DFT results

intergranular chlorine diffusion along the Σ3(112)[1-10] symmetrical tilt boundary in fcc rhodium was studied in PBEsol (remark: the same calculation in r2SCAN missed its lab check; may depend on the cell's width), where its migration energy of the Cl interstitial or interstitialcy along [11-1] equals 2.52 eV.